DFT results

Formula	Symmetry	Theory	Remark	Energy of mixing from Mg2GaAl3O8 and Mg2GaIn3O8 in the R3m structure [meV/atom]
ordered MgGa0.5AlIn0.5O4	Cm	WC	doubtful: it includes the strain energy of another functional's geometry	41.10